ScZnAlO₄ [R3m, rhombohedral], (0001)-plane biaxial strain: -1% by GGA-PBEsol → strain energy per atom 2.131 meV/atom, avg. in-plane stress (+ = tension) -3.258 GPa
Zr₂N₂O [P1, triclinic], uniaxially strained by -4.5% along [001] by CHGNet 0.3.0 (machine-learned potential) → strain energy per atom 8.879 meV/atom, σ (uniaxial, tension positive) -4.967 GPa
MgZn3O4 [P3m1], -2% uniaxial strain along [0001] by GGA-PBEsol → strain energy per atom 1.924 meV/atom, σ (uniaxial, tension positive) -2.366 GPa
vacancy-ordered double perovskite cesium platinum iodide, +2.4% (111) biaxial strain, out-of-plane dimension fixed by SevenNet-0 (machine-learned potential) → strain energy per atom 2.657 meV/atom, avg. in-plane stress (+ = tension) 0.392 GPa
Ga₃P₂As [P3m1, trigonal], +1.6% (0001) biaxial strain, out-of-plane dimension fixed by CHGNet 0.3.0+D3(BJ) (machine-learned potential) → strain energy per atom 5.913 meV/atom, avg. in-plane stress (+ = tension) 2.600 GPa
Sn2GeSiO8 [Imm2], -1.2% biaxial strain in the (001) plane by SevenNet-l3i5+D3(BJ) (machine-learned potential) → strain energy per atom 2.875 meV/atom, avg. in-plane stress (+ = tension) -3.698 GPa
HfSeTe, atomically thin sheet, ε_biax = +1% in plane by r²SCAN → strain energy per atom 1.558 meV/atom, average in-plane stress σ2D (+ tensile, − compressive) 0.765 N/m
Al₂Rh [P4/mmm, tetragonal], shear strain of +2.25% between the [100] and [001] directions by PET-OMat-S (machine-learned potential) → strain energy per atom 1.506 meV/atom, shearing stress (τ) 1.262 GPa
R8 silicon [R3̄, rhombohedral], uniaxially strained by +0.5% along [0001] by Stillinger-Weber (force field) → strain energy per atom 0.083 meV/atom, σ (uniaxial, tension positive) 0.264 GPa
Bi₈Te₉ [R3̄m, rhombohedral], (0001)-plane biaxial strain: +1.5% by PBE+D4 → strain energy per atom 3.213 meV/atom, avg. in-plane stress (+ = tension) 0.979 GPa
MgInAlO₄ [R3m, rhombohedral], uniaxially strained by -1% along [11̄00] by SevenNet-0 (machine-learned potential) → strain energy per atom 0.534 meV/atom, σ (uniaxial, tension positive) -1.467 GPa
ordered Hf₀.₅Ti₀.₅O₂ [I4̄m2, tetragonal], (100)-plane biaxial strain: -3% by SevenNet-0 (machine-learned potential) → strain energy per atom 23.61 meV/atom, avg. in-plane stress (+ = tension) -10.15 GPa
ZrGeO4 [Cmmm], +2% uniaxial strain along [100] by DFT-LDA → strain energy per atom 4.535 meV/atom, σ (uniaxial, tension positive) 6.678 GPa
ordered Ge₀.₅Sn₀.₅SSe, atomically thin sheet, uniaxial strain εxx = +2.4%, x ∥ shortest lattice vector by PET-OMAD-S (machine-learned potential) → strain energy per atom 3.812 meV/atom, 2D uniaxial stress σ (positive in tension) 1.322 N/m
PbCdSeTe [R3m], -0.8% uniaxial strain along [0001] by PET-OMat-S (machine-learned potential) → strain energy per atom 0.241 meV/atom, σ (uniaxial, tension positive) -0.368 GPa
magnesium orthosilicate (Mg₂SiO₄) [P3̄m1, trigonal], uniaxially strained by +2% along [0001] by MACE-MPA-0 (machine-learned potential) → strain energy per atom 3.931 meV/atom, σ (uniaxial, tension positive) 5.848 GPa
TaWCo6 [P4/mmm], -3.6% uniaxial strain along [110], other dimensions held by EAM (force field) → strain energy per atom 17.91 meV/atom, σ (uniaxial, tension positive) -13.70 GPa
rock-salt BaTe [Fm-3m], -4.5% uniaxial strain along [111] by GGA-PBEsol → strain energy per atom 7.557 meV/atom, σ (uniaxial, tension positive) -1.194 GPa
Co7Ge4 [P-6m2], +0.5% biaxial strain in the (0001) plane by SevenNet-0 (machine-learned potential) → strain energy per atom 0.534 meV/atom, avg. in-plane stress (+ = tension) 1.365 GPa
FeCo7 [P4/mmm], +1.12% shear strain between [110] and [001] by SevenNet-l3i5 (machine-learned potential) → strain energy per atom 0.716 meV/atom, shearing stress (τ) 1.870 GPa
ordered Sc₀.₅In₀.₅Co₃N [P4/mmm, tetragonal], -3% (001) biaxial strain, out-of-plane dimension fixed by PET-OMat-S (machine-learned potential) → strain energy per atom 27.98 meV/atom, avg. in-plane stress (+ = tension) -14.34 GPa
ordered CuIn₀.₅Al₀.₅O₂ [Imm2, orthorhombic], +1% (100) biaxial strain, out-of-plane dimension fixed by SevenNet-0+D3(BJ) (machine-learned potential) → strain energy per atom 3.118 meV/atom, avg. in-plane stress (+ = tension) 4.078 GPa
manganese orthotellurate (Mn₃TeO₆) [R3̄, rhombohedral], uniaxially strained by +1% along [112̄0] by MACE-MPA-0 (machine-learned potential) → strain energy per atom 0.525 meV/atom, σ (uniaxial, tension positive) 1.327 GPa
Lu₂FeCoC₂ [Pmmm, orthorhombic], +2.4% (100) biaxial strain, out-of-plane dimension fixed by GGA-PBEsol (remark: doubtful) → strain energy per atom 18.42 meV/atom
SrCuOS [Pm], -3% uniaxial strain along [100], other dimensions held by DFT-LDA (remark: doubtful) → strain energy per atom 4.809 meV/atom
Ti₇CN₆ [R3̄m, rhombohedral], +2.4% [0001] uniaxial strain, lateral dimensions fixed by PET-OMat-S (machine-learned potential) → strain energy per atom 7.865 meV/atom, σ (uniaxial, tension positive) 10.71 GPa
PtPdGeSi [Pm, monoclinic], uniaxially strained by +1.6% along [100] by PET-OMat-S (machine-learned potential) → strain energy per atom 1.272 meV/atom, σ (uniaxial, tension positive) 1.548 GPa
ZrTi₂Nb₂N₅ [R3m, rhombohedral], uniaxially strained by -2.4% along [0001] by GGA-PBEsol → strain energy per atom 5.144 meV/atom, σ (uniaxial, tension positive) -6.571 GPa
cubic CsPbF3 [Pm-3m], -0.5% uniaxial strain along [001] by CHGNet 0.3.0+D3(BJ) (machine-learned potential) → strain energy per atom 0.193 meV/atom, σ (uniaxial, tension positive) -0.498 GPa
Rb2SnO2 [P212121], -1.5% biaxial strain in the (001) plane, other dimensions held by PET-OMat-S+D3(BJ) (machine-learned potential) → strain energy per atom 2.205 meV/atom, avg. in-plane stress (+ = tension) -1.000 GPa
Ba₂PCl [R3̄m, rhombohedral], (101̄0)-plane biaxial strain: +1.5% by SevenNet-l3i5 (machine-learned potential) → strain energy per atom 2.770 meV/atom, avg. in-plane stress (+ = tension) 0.761 GPa
InGaO₃ [R3c, rhombohedral], +4.5% [0001] uniaxial strain, lateral dimensions fixed by GGA-PBEsol → strain energy per atom 15.79 meV/atom, σ (uniaxial, tension positive) 9.933 GPa